At the DFT (PBEsol) level, B1 lead monosulfide shows a vL (polycrystal) of 3.671 km/s, a vt (polycrystal) of 2.068 km/s and a Debye temperature from elastic constants of 232.2 K. Experiment gives it a longitudinal speed of sound of 3450 m/s (300 K, ultrasonic pulse-echo), a transverse speed of sound of 1900 m/s (300 K, ultrasonic pulse-echo) and a Debye temperature of 225 K (NaCl type, calorimetric).